We ran harmonic transition-state theory on rev-vdW-DF2 on the reaction Ni(CH2CHCH2)(Cp)* → Ni(CH2CHCH)(Cp)* + H* on Ni-terminated δ-Ni2Si(100) (axes b < a < c) precovered with 7.6 H per nm² (supercell area of 1.05 nm²) (remark: this method missed its lab check on clean surfaces' barriers; the layer rearranges into a higher form than its reference, and a lower one may exist; an adsorbate's ring lies on the surface, and has nearly left its metal; the barrier may be too high, as the path starts above the reactants' lowest state; may be too fast, as any rise to the separated fragments isn't counted) and found that its log10 k_fwd (s⁻¹) at 200 °C is 3.6, its log10 k_fwd (s⁻¹) at 300 °C is 5.3 and its log10 k_fwd (s⁻¹) at 400 °C is 6.4.

When an In atom (neighbours O at 2.09, 2.10, 2.14, 2.16 and 2.18 Å; nearest metal Zn at 2.96 Å; 2.33 Å from the defect) at an O vacancy (charge +2; the missing O was bonded to 3 In; nearest metals In at 2.3 Å, In at 2.4 Å, In at 2.5 Å, Zn at 3.2 Å and In at 3.4 Å) in amorphous mixed oxide of indium, gallium and zinc in the atomic proportions 2:1:2 is calculated with r²SCAN ΔSCF (remark: not checked against measurements; a learned potential made the glass; includes a lasting rearrangement of the glass; without the cell's charged background, about 0.2 eV higher per unit of positive charge), the ΔE_B(In 3d) with respect to the pristine-film In average is 0.32 eV.